DFT results

[HSE] LiMgIrH6 (P-31c): theoretical bandgap energy = 4.66 eV
[PBEsol+DMFT at 600 K with a fixed double counting] Ti4CoC4 (titanium cobalt carbide) (P4/nmm, No. 129), double counting: fixed, bands: pbesol, kelvin: 600: magnetic-ion share of the DMFT DOS at the gap edge where that share is smaller (0 if gapless or if a wide band sets the gap) = 0.00 %
[r²SCAN] WFe2CoP2 (tungsten iron cobalt phosphide) (Pmn2_1, No. 31): compression modulus = 237 GPa
[r²SCAN] intermetallic ZrTc (Pm-3m, No. 221): atomic volume = 17.6 Å³ per atom
[the relaxation of a second structure type (r²SCAN)] α-PbO2-type calcium dichloride: DFT band gap in the rutile structure = 5.92 eV
[r²SCAN] NdMn2Si2 (I4/mmm), (105) surface: γ_surf = 1.47 J/m2
[r²SCAN] intermetallic Ti2NbTc (Fm-3m, No. 225), (210) surface: vacuum work function = 3.82 eV
[r²SCAN] Sr3BiO5 (strontium bismuth oxide) (C2/c, No. 15): atomic volume = 16.9 Å³ per atom
[r²SCAN, harmonic] RbPaS3 (rubidium protactinium sulfide) (Pm-3m, No. 221), element: Rb: frequency of the lowest-lying optic mode at the Brillouin-zone centre (r²SCAN, imaginary taken as negative) = 60 cm^-1, highest Γ-point phonon frequency without LO-TO splitting (r2SCAN) = 280 cm^-1, lowest phonon frequency at cell-doubling wave vectors from r2SCAN (negative values denote imaginary modes) = -15 cm^-1, most negative vibrational frequency with the r2SCAN meta-GGA (0 if all frequencies are real) = -15 cm^-1, upper limit of the r2SCAN phonon spectrum = 436 cm^-1, ω_tilt of the octahedra in r2SCAN (< 0 if imaginary) = -15 cm^-1
[r²SCAN+U] GaRhZrO5 (Pbam): formation enthalpy = -2.28 eV atom⁻¹
[r²SCAN] Ti3Mn3N (titanium manganese nitride) (Fd-3m, No. 227), (110) surface: γ_surf = 2.26 J/m2
[r²SCAN] Tl4O4C (P2_1/m, No. 11): ρ = 8.20 g cm⁻³, E_coh = 4.04 eV atom⁻¹
[r²SCAN] KLiO2 (potassium lithium oxide) (Cmc2_1, No. 36): formation enthalpy = -1.31 eV atom⁻¹
[r²SCAN] Ag3Ni2O6 (P63/mcm): theoretical bandgap energy = 0.00 eV
[r²SCAN] Ba4CuO4 (I4/mmm), no spin: theoretical bandgap energy = 0.00 eV
[HSE] Lu2BeO4 (Fd-3m): theoretical bandgap energy = 3.59 eV
[the learned potential PET-OMATPES, at its own relaxed structure and not DFT's] Ru3Te5 (Cmc21): V0 (MLIP-relaxed structure) = 22.49 Å³ per atom, formation energy from a machine learning potential at its own optimized geometries = -0.351 eV atom⁻¹, machine-learned force field energy above the hull of competing phases at MLFF-optimised geometries = 51 meV atom⁻¹
[r²SCAN] Li2MnN2 (P42/nmc): rigidity modulus = 49 GPa, Young's modulus E = 127 GPa
[HSE] stannite copper cadmium tin sulphide: theoretical bandgap energy = 1.09 eV [measured: band gap = 1.37 eV]
[RPBE against the same mixture relaxed again] Ti4VN4 (I4/m), compare: mixture: RPBE energy relative to the mixture of competing phases = 28 meV atom⁻¹
[r²SCAN] c-hafnium(IV) oxide: formation enthalpy = -3.72 eV atom⁻¹ [measured: HfO2 (monoclinic, P21/c): formation enthalpy = -1117.6 kJ/mol (298 K, combustion calorimetry)]
[r²SCAN+rVV10] Cr2RuSb6 (chromium ruthenium antimonide) (I4/mmm, No. 139): formation enthalpy = 0.08 eV atom⁻¹
[r²SCAN] intermetallic Nb2MoZn6 (Cmc2_1, No. 36): ρ = 8.66 g cm⁻³, decomposition energy (negative if stable) = -6 meV atom⁻¹, E_coh = 3.22 eV atom⁻¹, N(EF) = 0.39 per eV per atom
[r²SCAN] Mn3GeP4 (Cm): compression modulus = 66 GPa
[r²SCAN] Sc3VCr2CH (Fd-3m, No. 227): compression modulus = 97 GPa
[r²SCAN+rVV10] Mg3WP4 (magnesium tungsten phosphide) (Pca2_1, No. 29): atomic volume = 18.9 Å³ per atom
[r²SCAN] Th2BeSi (thorium beryllium silicide) (R3m, No. 160), spin-unpolarized: formation enthalpy = -0.37 eV atom⁻¹
[r²SCAN+rVV10] AuAs3 (I-42d): formation enthalpy = 0.15 eV atom⁻¹
[r²SCAN+rVV10] Y6As5S (P3_112, No. 151): rigidity modulus = 60 GPa, Young's modulus E = 147 GPa
[r²SCAN+U] Ni2BO4 (Pnma, No. 62): atomic volume = 8.8 Å³ per atom
[r²SCAN+rVV10] NiAgPS4 (P2_1/c, No. 14): formation enthalpy = -0.30 eV atom⁻¹
[r²SCAN] HfWO4 (P21/c): ρ = 10.07 g cm⁻³, E_coh = 7.12 eV atom⁻¹